Relaxed structures from a DFT study of Hf on Y's site next to Si on Y's site in Y2O3 (Ia-3)

They can include metastable forms, forms that only their symmetry keeps from distorting, and reference structures, such as a clean host or a free molecule. Many lattices were held, and may come from another functional. Learned potentials proposed many of the starting structures, and made any amorphous part.

A supercell with the defect (1 Hf, 48 O, 1 Si and 30 Y atoms, charge -1, net moment 1 μB), relaxed in r2SCAN:
80
Lattice="0 10.6089 0 0 0 -10.6089 -10.6089 0 0" pbc="T T T"
Y -2.618 2.306 -10.568
Y -5.308 5.351 -10.588
Hf -0.049 10.591 -10.591
O -9.099 6.738 -9.59
O -1.483 9.275 -9.62
O -6.778 1.4 -9.47
O -3.793 3.946 -9.549
O -6.411 9.133 -9.311
O -1.048 1.391 -9.217
O -9.57 3.866 -9.214
O -4.223 6.834 -9.239
O -9.321 9.67 -9.156
O -3.946 1.061 -9.111
O -6.671 4.262 -9.124
O -1.363 6.368 -9.135
Y -5.303 2.672 -8.266
Y -0.005 7.962 -8.305
Y -7.635 0.016 -7.956
Y -8.311 5.302 -7.977
Y -2.969 5.318 -7.95
Y -2.321 10.597 -7.946
Y -5.333 7.951 -7.654
Y -10.592 2.635 -7.637
O -9.235 1.041 -6.816
O -1.359 4.255 -6.794
O -6.67 6.329 -6.826
O -3.952 9.538 -6.824
O -4.236 3.814 -6.671
O -9.583 6.761 -6.711
O -1.088 9.101 -6.72
O -6.347 1.487 -6.639
O -1.536 1.382 -6.383
O -9.088 3.913 -6.357
O -3.824 6.676 -6.359
O -6.801 9.215 -6.393
Y -10.591 0.017 -5.256
Y -8.019 2.287 -5.272
Y -2.636 2.986 -5.283
Y -10.591 5.271 -5.267
Y -5.308 5.283 -5.309
Y -7.988 7.608 -5.313
Y -2.64 8.279 -5.317
Y -5.286 10.572 -5.349
O -9.3 9.079 -4.49
O -3.833 1.368 -4.251
O -1.483 6.682 -4.267
O -6.795 3.868 -4.234
O -9.732 1.688 -4.071
O -1.072 3.811 -3.881
O -6.335 6.771 -3.941
O -4.263 9.098 -3.942
O -6.663 0.873 -3.779
O -3.938 4.262 -3.796
O -9.221 6.325 -3.784
O -1.424 9.576 -3.821
Y -10.584 8.037 -3.012
Y -5.298 2.659 -2.93
Y -7.596 5.3 -2.65
Y -3.007 10.587 -2.651
Y -2.283 5.285 -2.648
Si -7.395 0.52 -2.28
Y -5.307 7.941 -2.341
Y -10.55 2.538 -2.248
O -6.746 9.65 -1.678
O -9.185 4.204 -1.514
O -3.931 6.369 -1.503
O -1.352 0.864 -1.394
O -4.14 1.536 -1.37
O -6.267 3.927 -1.371
O -1.053 6.756 -1.396
O -9.868 9.116 -1.171
O -6.826 6.769 -1.057
O -3.88 9.243 -1.052
O -1.459 3.877 -1.031
O -9.527 1.527 -0.437
Y -8.057 8.376 -0.069
Y -5.339 0.108 -0.027
Y -7.903 2.932 -0.037
Y -10.577 5.292 -0.029
Y -2.635 7.63 -0.04

A supercell with the defect (1 Hf, 48 O, 1 Si and 30 Y atoms, charge -1, net moment 1 μB), relaxed in HSE06:
80
Lattice="0 10.6089 0 0 0 -10.6089 -10.6089 0 0" pbc="T T T"
Y -2.617 2.302 -10.567
Y -5.311 5.349 -10.59
Hf -0.042 10.591 -10.597
O -9.104 6.737 -9.589
O -1.476 9.271 -9.615
O -6.773 1.401 -9.471
O -3.796 3.945 -9.549
O -6.409 9.141 -9.302
O -1.047 1.387 -9.218
O -9.572 3.869 -9.212
O -4.229 6.831 -9.238
O -9.313 9.667 -9.157
O -3.942 1.064 -9.112
O -6.673 4.259 -9.127
O -1.367 6.369 -9.135
Y -5.304 2.672 -8.269
Y -0.006 7.961 -8.31
Y -7.628 0.019 -7.953
Y -8.314 5.3 -7.977
Y -2.977 5.318 -7.951
Y -2.313 10.597 -7.947
Y -10.594 2.636 -7.632
Y -5.332 7.953 -7.647
O -9.234 1.047 -6.814
O -1.364 4.255 -6.795
O -6.672 6.333 -6.827
O -3.948 9.541 -6.821
O -4.239 3.818 -6.672
O -9.58 6.755 -6.716
O -1.09 9.103 -6.724
O -6.349 1.486 -6.638
O -1.534 1.384 -6.385
O -9.094 3.913 -6.357
O -3.827 6.677 -6.36
O -6.795 9.218 -6.39
Y -10.59 0.016 -5.254
Y -8.026 2.289 -5.271
Y -2.638 2.99 -5.285
Y -10.595 5.276 -5.271
Y -5.31 5.285 -5.309
Y -7.992 7.604 -5.317
Y -2.638 8.284 -5.318
Y -5.282 10.574 -5.348
O -9.319 9.061 -4.507
O -1.482 6.685 -4.264
O -3.829 1.369 -4.249
O -6.794 3.866 -4.232
O -9.735 1.685 -4.069
O -1.077 3.821 -3.888
O -6.34 6.769 -3.941
O -4.258 9.097 -3.943
O -6.648 0.871 -3.771
O -3.939 4.262 -3.799
O -9.221 6.325 -3.789
O -1.425 9.576 -3.821
Y -10.586 8.036 -3.017
Y -5.296 2.662 -2.927
Y -7.597 5.302 -2.652
Y -3.01 10.585 -2.651
Y -2.281 5.286 -2.649
Si -7.38 0.513 -2.276
Y -5.304 7.938 -2.34
Y -10.553 2.543 -2.249
O -6.729 9.65 -1.666
O -9.188 4.205 -1.512
O -3.932 6.369 -1.499
O -1.353 0.86 -1.389
O -4.137 1.536 -1.368
O -6.279 3.932 -1.372
O -1.059 6.749 -1.394
O -9.863 9.108 -1.165
O -6.823 6.773 -1.06
O -3.88 9.241 -1.053
O -1.46 3.875 -1.034
O -9.529 1.527 -0.457
Y -8.054 8.375 -0.06
Y -5.334 0.109 -0.023
Y -7.907 2.931 -0.039
Y -10.581 5.291 -0.027
Y -2.637 7.625 -0.038

A supercell with the defect (1 Hf, 48 O, 1 Si and 30 Y atoms, charge -1, net moment 1 μB), relaxed in PBEsol:
80
Lattice="0 10.6089 0 0 0 -10.6089 -10.6089 0 0" pbc="T T T"
Y -2.62 2.298 -10.57
Y -5.309 5.346 -10.59
Hf -0.045 10.588 -10.596
O -9.11 6.735 -9.589
O -1.478 9.27 -9.613
O -6.771 1.399 -9.468
O -3.801 3.943 -9.549
O -6.416 9.138 -9.302
O -1.048 1.392 -9.22
O -9.571 3.867 -9.213
O -4.225 6.824 -9.237
O -9.317 9.662 -9.156
O -3.941 1.066 -9.116
O -6.675 4.257 -9.129
O -1.367 6.369 -9.137
Y -5.302 2.671 -8.272
Y -0.009 7.962 -8.31
Y -7.627 0.016 -7.952
Y -8.318 5.301 -7.978
Y -2.98 5.317 -7.951
Y -2.313 10.599 -7.947
Y -10.595 2.637 -7.63
Y -5.332 7.952 -7.645
O -9.232 1.048 -6.81
O -1.365 4.256 -6.79
O -6.673 6.331 -6.823
O -3.947 9.539 -6.816
O -4.236 3.821 -6.673
O -9.581 6.755 -6.716
O -1.092 9.11 -6.722
O -6.349 1.481 -6.641
O -1.528 1.387 -6.389
O -9.098 3.913 -6.36
O -3.83 6.679 -6.361
O -6.79 9.215 -6.391
Y -10.591 0.02 -5.256
Y -8.02 2.291 -5.275
Y -2.637 2.994 -5.286
Y -10.595 5.275 -5.271
Y -5.308 5.287 -5.308
Y -7.99 7.598 -5.317
Y -2.639 8.288 -5.317
Y -5.283 10.575 -5.349
O -9.318 9.064 -4.509
O -1.476 6.688 -4.263
O -3.83 1.37 -4.25
O -6.788 3.872 -4.232
O -9.72 1.683 -4.063
O -1.075 3.821 -3.887
O -6.34 6.769 -3.938
O -4.258 9.103 -3.94
O -6.653 0.89 -3.778
O -3.935 4.263 -3.803
O -9.218 6.324 -3.795
O -1.423 9.576 -3.825
Y -10.586 8.034 -3.024
Y -5.294 2.661 -2.936
Y -7.592 5.3 -2.651
Y -3.013 10.585 -2.652
Y -2.277 5.287 -2.649
Si -7.408 0.52 -2.273
Y -5.303 7.938 -2.334
Y -10.551 2.544 -2.242
O -6.735 9.643 -1.661
O -9.186 4.204 -1.506
O -3.931 6.367 -1.495
O -1.353 0.87 -1.394
O -4.141 1.526 -1.37
O -6.278 3.924 -1.374
O -1.06 6.75 -1.394
O -9.859 9.111 -1.175
O -6.818 6.766 -1.057
O -3.877 9.238 -1.055
O -1.457 3.875 -1.035
O -9.517 1.525 -0.457
Y -8.055 8.374 -0.06
Y -5.336 0.105 -0.024
Y -7.903 2.939 -0.033
Y -10.583 5.291 -0.026
Y -2.637 7.621 -0.037

A supercell with the defect (1 Hf, 48 O, 1 Si and 30 Y atoms, charge -1, net moment 1 μB), relaxed in RPBE:
80
Lattice="0 10.6089 0 0 0 -10.6089 -10.6089 0 0" pbc="T T T"
Y -2.623 2.308 -10.569
Y -5.309 5.351 -10.589
Hf -0.049 10.585 -10.596
O -3.79 3.949 -9.556
O -9.096 6.73 -9.594
O -1.497 9.272 -9.617
O -6.785 1.397 -9.473
O -6.407 9.125 -9.313
O -1.052 1.407 -9.218
O -9.575 3.857 -9.217
O -4.228 6.838 -9.243
O -3.951 1.055 -9.107
O -6.671 4.265 -9.119
O -1.362 6.36 -9.129
O -9.322 9.663 -9.141
Y -5.303 2.67 -8.266
Y -0.008 7.958 -8.302
Y -7.635 0.014 -7.955
Y -8.312 5.302 -7.977
Y -2.97 5.317 -7.95
Y -2.321 10.599 -7.943
Y -5.334 7.952 -7.656
Y -10.593 2.637 -7.637
O -9.237 1.039 -6.821
O -1.357 4.261 -6.799
O -6.667 6.325 -6.834
O -3.953 9.542 -6.83
O -4.24 3.806 -6.668
O -9.586 6.77 -6.705
O -1.081 9.097 -6.714
O -6.341 1.494 -6.637
O -1.54 1.379 -6.375
O -9.083 3.918 -6.353
O -3.818 6.673 -6.356
O -6.806 9.218 -6.391
Y -5.287 10.572 -5.351
Y -8.017 2.289 -5.274
Y -2.636 2.986 -5.282
Y -10.591 5.271 -5.265
Y -5.308 5.285 -5.31
Y -7.987 7.613 -5.31
Y -2.638 8.278 -5.317
Y -10.584 0.016 -5.249
O -9.273 9.098 -4.47
O -3.826 1.364 -4.258
O -1.487 6.679 -4.271
O -6.801 3.874 -4.241
O -9.722 1.684 -4.062
O -1.067 3.805 -3.883
O -6.334 6.781 -3.945
O -4.265 9.089 -3.946
O -6.672 0.872 -3.783
O -3.942 4.266 -3.789
O -9.223 6.325 -3.778
O -1.417 9.579 -3.814
Y -10.578 8.039 -3.013
Y -5.303 2.654 -2.934
Y -7.596 5.301 -2.653
Y -3.011 10.585 -2.655
Y -2.283 5.286 -2.648
Si -7.43 0.531 -2.274
Y -10.549 2.537 -2.25
Y -5.31 7.942 -2.34
O -6.762 9.644 -1.68
O -9.189 4.207 -1.523
O -3.936 6.364 -1.511
O -1.351 0.866 -1.412
O -4.147 1.541 -1.371
O -6.266 3.918 -1.372
O -1.05 6.765 -1.395
O -9.857 9.112 -1.181
O -6.832 6.761 -1.052
O -1.469 3.882 -1.027
O -3.876 9.244 -1.048
O -9.508 1.517 -0.446
Y -8.055 8.37 -0.066
Y -5.346 0.108 -0.033
Y -7.896 2.933 -0.043
Y -10.579 5.291 -0.029
Y -2.638 7.628 -0.041
